Simulation summary

Calculations on the tetragonal CdGeNa2O4(100) surface [I-4] (5.1 Å slab) with PBEsol yield a specific surface energy of 0.7 J/m2.
Calculations on the (010) surface of CoCu3 [C2/m] (6.1 Å film) with PBEsol yield a specific surface energy of 2.1 J/m2.
With HSE06, we obtain for the monoclinic MnO5Se2(001) surface [C2/c] (12.7 Å slab) a specific surface energy of 0.2 J/m2.
Calculations on the tetragonal AlCuNb(100) surface [I4mm] (8.6 Å slab) with HISS (remark: doubtful: it includes the strain energy of another functional's geometry) yield a specific surface energy of 2.4 J/m2.